compound & symmetry & theory & remark & electron band mass [m_e] \\
\hline
Cs4PI & R-3m, no. 166 & HSE06 hybrid DFT & - & 0.28 \\
B4AsP3 & Cm & r2SCAN meta-GGA & doubtful & 0.34 \\
Zn6Te5O & P31m, no. 157 & r2SCAN meta-GGA & - & 0.11 \\
K3VO4 (tripotassium orthovanadate) & Imm2, no. 44 & SG4 & - & 0.71 \\